Computed values

An Al atom (bonded to 3 Cl, and to F of the surface) of intact adsorbed AlCl3 on Si(100)-(2×1), with one F on each dimer atom (coverage 0.85 per nm²) was studied in r2SCAN+rVV10 (remark: at best metastable, as a reacted form is lower), where its minimum bond distance r_min(Al–Cl) equals 2.07 Å, its Al-Cl bond length (max) equals 2.12 Å, its distance from adsorbate Al to the bonded surface F atom equals 1.87 Å and its height h above the top non-H atom of the adsorbate-free slab equals 1.0 Å.

Within r2SCAN+rVV10, an Al atom (in AlCl2; bonded to 2 Cl, and to 3 O of the surface) of the adsorbed product of the step O-H* + AlCl3 → O-AlCl2* + HCl on hydroxylated monoclinic ZrO2 (001) facet with 7.5 μ-OH groups per nm² (coverage 0.93 per nm²) (remark: the product may have lower forms) is found to have a minimum bond distance r_min(Al–Cl) of 2.15 Å, an Al-Cl bond length (max) of 2.31 Å, a minimum Al–O bond distance to the substrate of 1.80 Å, an Al-O bond length to surface (max) of 1.94 Å and a height h above the top non-H atom of the adsorbate-free slab of 0.7 Å.